InGaZnO4 (amorphous, low density, 5.53 g/cm³), Zn atom (bonded to 4 O at 1.91 to 2.12 Å), defect-free, quenched sample 3; r²SCAN with semicore states (remark: such values missed their lab check; a learned potential made the glass); ⁶⁷Zn quadrupolar coupling constant C_Q: 22.8 MHz